Simulation summary

formula & symmetry & case & method & remark & result \\
\hline
vanadium on W's site in free-standing monolayer WSe2 (2H) under 2% biaxial compression & - & - & DFT-HSE06 & such values missed their lab check & transition level above valence band (0/-1) 0.62 eV; transition level below conduction band (0/-1) 1.53 eV; transition level relative to the vacuum level (0/-1) -4.78 eV \\
the reaction Mo((CH3)3CN)2(N(CH3)2)2* → Mo((CH3)3CN)2(CH3NCH2)(N(CH3)2)* + H* on Mo(110) precovered with 3.4 N(CH3)2 per nm² & - & 1.75 nm² cell & RPBE//rev-vdW-DF2 & the layer rearranges into a higher form than its reference, and a lower one may exist; the reactant is unbound in this method, so this means little & activation barrier from the adsorbed reactant 5.36 eV \\
iridium & No. 225 & freestanding (100) thin film (t = 0.77 nm), 4 ML, T = 300 K, I ∥ [011] & DFT-r2SCAN & not checked against measurements & ballistic conductance per width (Fermi level shifted by -0.2 eV) 20.0 G₀/nm; ballistic conductance per width (Fermi level shifted by -0.1 eV) 22.0 G₀/nm; ballistic conductance per width (Fermi level shifted by +0.1 eV) 21.0 G₀/nm; ballistic conductance per width (Fermi level shifted by +0.2 eV) 18.1 G₀/nm \\
a-Si₂N₂O with mixed termination (1.7 NH₂ + 3.4 OH + 3.4 NH per nm²) & - & MoCl5 adsorbed, 1.18 nm² periodic slab model & r2SCAN+rVV10 & includes a surface proton's move; one patch of a glass that a learned potential made; the slab has a lower form & shortest distance from the molecule's Mo to the surface's N 1.91 Å; shortest distance from the molecule's Cl to the surface's H 2.00 Å; elongation of the molecule's most stretched Mo-Cl bond on adsorption 12 %; net Bader charge of the adsorbed molecule -0.55 e \\
freestanding (111)-oriented monoclinic Hf₀.₅Zr₀.₅O₂ (P21/c) thin film with a thickness of 5 cation layers & - & Hf and Zr ordered on alternate planes, bare slab biaxially strained by +1.5% & LDA on r2SCAN+rVV10 geometries & not checked against measurements & surface energy (mean of both faces, relative to the equally strained crystal) 1.63 J/m²; energy relative to the bulk monoclinic (P21/c) phase without strain 543.2 meV per cation; energy of the equally strained crystal that it was cut from relative to the bulk monoclinic (P21/c) phase without strain 30.6 meV per cation; magnitude of the difference between its faces' vacuum levels 0.00 eV \\
amorphous InZnO_x (In/Zn = 2/1) & - & In atom (with a share of the trapped electrons; neighbours O at 2.21, 2.21, 2.26, 2.30 and 2.37 Å; nearest metal In at 3.22 Å; 1.79 Å from the defect) at an O vacancy (charge 0; the missing O was bonded to 3 In; nearest metals In at 1.7 Å, In at 1.8 Å, In at 2.8 Å, In at 3.3 Å and In at 3.7 Å) & HSE06 on r2SCAN geometries & such values missed their lab check, which had only other elements; a learned potential made the glass & quadrupole coupling C_Q of ¹¹⁵In 143 MHz; field-gradient asymmetry η 0.68 \\
complex of added fluorine and a trivalent carbon center (back-bonded to three Si) near the interface in Al₂O₃-covered 4H-SiC(0001) & - & 1.0 Å deep in 4H-SiC, interface 2, C-face (000-1) 4H-SiC/Al₂O₃ & TASK & one site in one model; a lower structure may be missing; the passivant doesn't stay bonded at the defect; the defect moves or rebonds away from this site; the same calculation in HSE06 missed its lab check & transition level above valence band of 4H-SiC (0/-1) 0.30 eV; transition level above valence band of 4H-SiC (-1/-2) 0.52 eV \\
O-site N in amorphous In-Ga mixed oxide ([In]:[Ga] = 2:1) & - & on a host O site, original nearest neighbours Ga (1.92 Å), Ga (1.93 Å), In (2.12 Å) and In (2.17 Å) & DFT-HSE06 & a learned potential made the glass; not checked against measurements, and a related check on crystals missed; the RPA puts such levels lower in energy; one site in one model & transition level below conduction band (+1/-1) 0.94 eV \\
diamond (carbon) & - & substitutional lanthanum, charge state -1, free-carrier scattering neglected, defect concentration 1 × 10²⁰ cm⁻³, T = 300 K, RTA & r2SCAN + T-matrix and Boltzmann transport & this method missed its lab check on dopants that give free carriers & phonon frequency (below which 50% of the heat is carried) 12 THz; phonon mean free path (below which 50% of the heat is carried) 130 nm \\
an isolated pair of neutral P and Mn atoms & - & lowest electronic state found & scalar-relativistic r2SCAN & - & highest occupied orbital energy (0.2 Å apart) -5.27 eV; highest occupied orbital energy (0.25 Å apart) -3.01 eV; highest occupied orbital energy (0.3 Å apart) -5.30 eV; highest occupied orbital energy (0.35 Å apart) -5.28 eV; highest occupied orbital energy (0.4 Å apart) -5.17 eV; highest occupied orbital energy (0.45 Å apart) -4.05 eV \\
Ta(CH₃)₃Cl₂* + NH₃* formation from Ta(CH₃)₃(NH₃)Cl₂* on the (10-11) plane of ε-TaN with a terminating N layer & - & - & harmonic transition-state theory on rev-vdW-DF2 & this method missed its lab check on barriers; the barrier may be far too high, as the path may not begin at the reactant's lowest pose & log10 of the forward rate constant in s⁻¹ (200 °C) 4.2; log10 of the forward rate constant in s⁻¹ (300 °C) 5.9; log10 of the forward rate constant in s⁻¹ (400 °C) 7.2; log10 of the backward rate constant in s⁻¹ (300 °C, per site at unit coverages) -5.0 \\
amorphous Si₃N₄, surface groups: 4.3 NH₂/nm² + 4.3 NH/nm² & - & 2,2,6,6-tetramethyl-3,5-heptanedione (enol) adsorbed, 2.33 nm² periodic slab model & rev-vdW-DF2//r2SCAN+rVV10 & not checked against measurements; one patch of a glass that a learned potential made; the slab has a lower form & molecular adsorption energy (negative if bound) -0.73 eV \\
α-titanium & No. 194 & substitutional magnesium & RPBE & the same calculation in PBEsol missed its lab check & relaxation volume 2.9 Å³; slope of the formation energy with tensile biaxial strain in the (001) plane -12 meV/%; slope of the formation energy with tensile strain under uniaxial stress along [100] -4 meV/% \\
the gas-phase ion-pair formation e⁻ + WO2I2 → WO2I⁺ + I⁻ + e⁻ & - & - & ωB97M-V//ωB97X-D3(BJ) & not checked against measurements & thermochemical threshold energy at 0 K 9.36 eV \\
Hf_Al point defect in the uppermost plane of the Al-terminated (110) facet of γ-TiAl & - & hkl relative to the axes of the 4-atom unit cell & r2SCAN+rVV10 on rescaled rev-vdW-DF2 geometries & the same calculation in rev-vdW-DF2 missed its lab check on pure metals; the slab may have a lower magnetic state & substitution energy (Hf taken from solid Hf, Al returned to solid Al) 1.23 eV; segregation energy (from the like site 5.5 Å deep, negative if this site is favored) -0.37 eV \\
aqueous conversion of [Fe(C2H8N2)(OH)(H2O)3]²⁺ (octahedral, sextet, ligand bound by 2 amine N) to [Fe(C2H9N2)(OH)2(H2O)3]²⁺ (octahedral, sextet, ligand bound by 1 amine N, protonated at amine N) & - & balanced by liquid water; ligand, in any protonation state: ethylenediamine & PBE0-D3(BJ)/SMD//B3LYP-D4 with no outer waters & not checked against measurements & standard Gibbs energy change at 25 °C 18.8 kJ/mol \\